First-principles data

## SnTiO4 (No. 109), (110)-oriented surface, 9.5 Å thick film
DFT-PBE results
surface energy γ: 0.76 J/m2

## ZrTiC (No. 160), (11-20)-oriented surface, 6.4 Å thick film
PET-OMAD-S (machine-learned potential) results
surface energy γ: 2.46 J/m2

## NiAuCu2In2 (No. 156), (11-20)-oriented surface, 8.8 Å thick film
DFT-r2SCAN results
remark: doubtful: it includes the strain energy of another functional's geometry
surface energy γ: 0.84 J/m2

## InAl2P3 (No. 36), (100)-oriented surface, 17.9 Å thick film
rev-vdW-DF2 results
remark: doubtful: it includes the strain energy of another functional's geometry
surface energy γ: 0.97 J/m2

## wurtzite CdTe (P63mc), (10-10) surface, 8.1 Å film
DFT-PBE results
surface energy γ: 0.17 J/m2

## HZO (No. 4), (100)-oriented surface, 15.1 Å thick film
DFT-PBEsol results
surface energy γ: 1.71 J/m2

## ilmenite-type lithium tantalate, (0001)-oriented surface, 9.7 Å thick film
DFT-PBE results
surface energy γ: 0.21 J/m2

## K4ZnP2 (No. 166), (11-20)-oriented surface, 8.4 Å thick film
DFT-r2SCAN results
surface energy γ: 0.36 J/m2

## GaAlO3 (No. 148), (11-20)-oriented surface, 7.3 Å thick film
DFT-PBEsol results
surface energy γ: 1.78 J/m2

## GaAl2PAs2 (No. 119), (100)-oriented surface, 8.0 Å thick film
MACE-MPA-0 (machine-learned potential) results
surface energy γ: 0.64 J/m2

## α-quartz silicon dioxide (No. 154), (0001)-oriented surface, 12.7 Å thick film
PBEsol+D3(BJ) results
remark: doubtful: it includes the strain energy of another functional's geometry
surface energy γ: 2.44 J/m2
experiment: SiO2 (quartz, P3121): mean surface energy 0.78 J/m² (powder)

## niobium monosulfide (No. 187), (11-20)-oriented surface, 6.5 Å thick film
optB88-vdW results
surface energy γ: 1.43 J/m2

## RuIr (C2/m), (100) surface, 13.2 Å film
PET-MAD-S 1.6 (machine-learned potential) results
surface energy γ: 2.48 J/m2

## Sr3CrN3 (No. 176), (0001)-oriented surface, 5.2 Å thick film
MACE-MPA-0 (machine-learned potential) results
surface energy γ: 0.47 J/m2

## Li2PbGeS4 (No. 121), (100)-oriented surface, 6.5 Å thick film
PET-OMat-S (machine-learned potential) results
surface energy γ: 0.32 J/m2

## L12 Pt3Zn, (111)-oriented surface, 11.2 Å thick film
r²SCAN+rVV10 results
remark: doubtful: it includes the strain energy of another functional's geometry
surface energy γ: 1.86 J/m2

## YSc2In2N5 (No. 12), (110)-oriented surface, 9.4 Å thick film
rev-vdW-DF2 results
surface energy γ: 2.12 J/m2

## CsSbO2 (No. 15), (001)-oriented surface, 4.7 Å thick film
DFT (LDA) results
remark: doubtful: it includes the strain energy of another functional's geometry
surface energy γ: 0.36 J/m2

## Al2PAs (No. 156), (11-20)-oriented surface, 9.9 Å thick film
DFT-PBEsol results
remark: doubtful: it includes the strain energy of another functional's geometry
surface energy γ: 0.79 J/m2

## Hf3ZrO8 (No. 71), (010)-oriented surface, 10.3 Å thick film
SevenNet-0 (machine-learned potential) results
surface energy γ: 1.09 J/m2

## Y2In (No. 194), (11-20)-oriented surface, 8.0 Å thick film
MACE-MPA-0 (machine-learned potential) results
surface energy γ: 0.95 J/m2

## zirconium titanate (No. 4), (100)-oriented surface, 9.7 Å thick film
DFT (LDA) results
surface energy γ: 1.57 J/m2

## HfTiN (Cmmm), (100) surface, 13.9 Å film
SevenNet-0 (machine-learned potential) results
surface energy γ: 1.73 J/m2

## dhcp lanthanum (No. 194), (0001)-oriented surface, 9.1 Å thick film
revPBE results
remark: doubtful: it includes the strain energy of another functional's geometry
surface energy γ: 0.66 J/m2